Computed values

Task: estimate the GGA-PBEsol result for the beryllium yttrium niobium silicide Be2YNbSi2 [P-3m1, #164] (+2% (0001) biaxial strain, out-of-plane dimension fixed).
Answer: DOS within ~0.2 eV of E_F 0.221 states/eV per atom, E(ε) − E(0) 11.82 meV atom⁻¹ and mean biaxial stress (tension positive) 6.405 GPa

Q: What does GGA-PBEsol give for ordered Hf0.5Zr0.5Si0.75Ge0.25 [Pm, #6] (-1.2% biaxial strain parallel to (001))?
A: The DOS within ~0.2 eV of E_F is 0.265 states/eV per atom, the E(ε) − E(0) is 4.238 meV atom⁻¹ and the mean biaxial stress (tension positive) is -3.309 GPa.

Task: estimate the GGA-PBEsol result for Fe2PtNi2 [Cm] (+3% biaxial strain in the (001) plane).
Answer: DOS within ~0.2 eV of E_F 0.952 states/eV per atom, DOS spin polarization near E_F -59.35 %, maximum spin magnetic moment on a single atom 2.706 μB, E(ε) − E(0) 16.02 meV atom⁻¹ and mean biaxial stress (tension positive) 5.986 GPa

Q: What does LDA give for ordered In0.5Al0.5Sb [R-3m, #166]?
A: The DOS within ~0.2 eV of E_F is 0.572 states/eV per atom and the mean Fermi velocity ⟨v_F⟩ is 7.860 10⁵ m/s.

Task: estimate the GGA-PBEsol result for NiCdInZn intermetallic [P4mm, #99].
Answer: DOS within ~0.2 eV of E_F 0.337 states/eV per atom and mean Fermi velocity ⟨v_F⟩ 7.552 10⁵ m/s

Q: What does PBE+rVV10L give for InNaO [P4/mmm]?
A: The DOS within ~0.2 eV of E_F is 0.224 states/eV per atom and the mean Fermi velocity ⟨v_F⟩ is 5.458 10⁵ m/s.

Measurements on MnNiSb (F-43m) find an ordered moment of 3.85 μB (half-Heusler, for Mn, spin moment only, XMCD sum rules).
Q: What does GGA-PBE give for C1b MnNiSb?
A: The DOS within ~0.2 eV of E_F is 0.248 states/eV per atom, the mean Fermi velocity ⟨v_F⟩ is 8.032 10⁵ m/s, the DOS spin polarization near E_F is 96.44 % and the maximum spin magnetic moment on a single atom is 3.592 μB.

Q: What does GGA-PBEsol give for the vanadium molybdenum cobalt silicide VMoCo2Si2 [P-4m2, #115] (at p = 6 GPa) (remark: doubtful)?
A: The DOS within ~0.2 eV of E_F is 0.930 states/eV per atom.